Calculated properties

crystal & theory & bulk modulus [GPa] \\
\hline
1T-cobalt ditelluride & r2SCAN+D4 & 52 \\